{"formula": "K3Na2RhF9", "sg": "C2/m", "xc": "HSE06", "theoretical least direct gap [eV]": 1.69}
{"formula": "ZnSb2F8", "sg": "C2/m", "xc": "HSE06", "theoretical least direct gap [eV]": 5.85, "theoretical band gap with spin-orbit coupling [eV]": 5.73, "theoretical least direct gap with spin-orbit coupling [eV]": 5.81}